First-principles data

| Formula | Case | Method | Remark | IAO partial charge on Hf in the ground state [e] |
|---|---|---|---|---|
| HfO2/SiO2 on Si(001) (model 2) | Hf atom (bonded to 7 O at 2.02 to 2.79 Å; 4.2 Å into the amorphous HfO2 from the SiO2/HfO2 interface nearest the channel's upper face) in a stack | HSE06 | one small model of the interface | 1.58 |
| amorphous HfO₂ on an amorphous InGa₃Zn₂O₈ substrate | Hf atom (bonded to 7 O at 2.08 to 2.29 Å; 4.8 Å into the amorphous HfO2 from the interface) in a stack | HSE06 | one small model of the interface | 1.56 |
| HfO2 on Si(001) | Hf atom (bonded to 5 O at 1.97 to 2.21 Å and 1 Sb at 3.34 Å; bonded to the added Sb; 2.4 Å into the amorphous HfO2 from the interface) at a Si dangling bond (backed by three Si) with Sb in place of the Si (charge 0; 0.3 Å into the Si from the interface) in a stack | HSE06 | one small model of the interface | 1.50 |
| m-HfO₂(001) on a-SiO₂ | Hf atom (bonded to 6 O at 1.94 to 2.20 Å; 2.1 Å from the defect's centre; 1.2 Å into the monoclinic HfO2 from the interface) at an O vacancy with added 2 H (charge +4; 1.6 Å into the monoclinic HfO2 from the interface) in a stack | HSE06 | one small model of the interface; the passivant doesn't stay bonded at the defect | 1.64 |
| HfO2 on Ge(001) | Hf atom (bonded to 6 O at 1.95 to 2.63 Å; 2.8 Å into the amorphous HfO2 from the interface) in a stack | HSE06 | one small model of the interface | 1.52 |
| HfO2 on GaN(0001) | Hf atom (bonded to 7 O at 1.98 to 2.59 Å; 4.8 Å into the amorphous HfO2 from the interface at the Ga face (0001) of GaN) in a stack | HSE06 | one small model of the interface | 1.54 |
| orthorhombic-phase (100) Hf₀.₅Zr₀.₅O₂ on top of a-SiO₂ | Hf atom (bonded to 7 O at 2.04 to 2.23 Å; 6.2 Å from the defect's centre; 4.0 Å into the orthorhombic Hf0.5Zr0.5O2 from the interface) at interstitial H (charge +1; 2.2 Å into the orthorhombic Hf0.5Zr0.5O2 from the interface) in a stack | HSE06 | one small model of the interface; the alloy is an ordered stand-in | 1.51 |